Simulation summary

With PBE, we obtain for a sheet of Nb5S8 (+1.6% biaxial strain in its plane) an average nearest-neighbor distance of 2.486 angstrom, a height difference Δz between the highest and lowest atoms of 9.505 angstrom, a shortest Nb–neighbor distance in the first coordination shell of 2.465 angstrom and a distance from Nb to its farthest first-shell neighbor of 2.544 angstrom. With PET-MAD-S 1.6 (machine-learned potential), we obtain for InBAs2 (space group R3m) an enthalpy of formation of 0.14 eV atom⁻¹. Calculations on W4S5Se3 (space group Cm) (Cm site ordering, fraction of unlike pairs = 25%) with PBE yield a calculated E_g^dir of 1.358 eV. With SevenNet-0 (machine-learned potential), we obtain for MgAg2SiTe4 (space group Aem2) a bulk modulus K of 35 GPa. Calculations on W4Cu3 (space group Fmm2) with PET-OMat-S (machine-learned potential) yield an enthalpy of formation of 0.26 eV atom⁻¹. Calculations on Lu2Pb2O7 (space group C2/m) with optB88-vdW yield an average electron effective mass of 0.31 m_e. Calculations on TiWO5 (space group Pmma) with PBE yield an average electron effective mass of 0.46 m_e. Calculations on SnSiC2 (space group P3m1) ((0001) biaxial strain, ε_∥ = +2.4%, ε_⊥ = 0) with PBE yield a direction-averaged hole mass m_h (harmonic mean) of 0.417 m_e, an elastic strain energy of 17.13 meV atom⁻¹ and a mean biaxial stress (tension positive) of 8.506 GPa. Calculations on AlCu (space group P-6m2) (on the lattice of TiCu) with BLYP yield a D(E) averaged from about 0.2 eV below to about 0.2 eV above E_F of 0.285 states/eV per atom and an average v_F of 10.18 10⁵ m/s. With PBEsol, we obtain for TiNb3Al2C2 (space group P-3m1) ((0001) biaxial strain, ε_∥ = +2%, ε_⊥ = 0) a D(E) averaged from about 0.4 eV below to about 0.4 eV above E_F of 0.409 states/eV per atom. Calculations on Co10NiCu (space group P3m1) ((0001)-plane biaxial strain: -1.6%) with PBE (remark: doubtful) yield a D(E) averaged from about 0.4 eV below to about 0.4 eV above E_F of 0.946 states/eV per atom, a spin polarization around the Fermi energy of -59.38 % and an elastic strain energy of 8.722 meV atom⁻¹. Calculations on Ce2GaSb4As (space group Cmmm) with PET-OMat-S (machine-learned potential) yield a Voigt–Reuss–Hill shear modulus of 17.95 GPa, an E_Hill of 48.84 GPa, a Γ-point frequency of the computational cell's topmost phonon branch of 151.9 1/cm, a total-energy difference E − E(ordered I4mm) of 9.147 meV atom⁻¹, a Poisson's ratio from the Hill-averaged bulk and shear moduli of 0.361 and a longitudinal wave velocity of the polycrystalline aggregate of 3.301 km/s.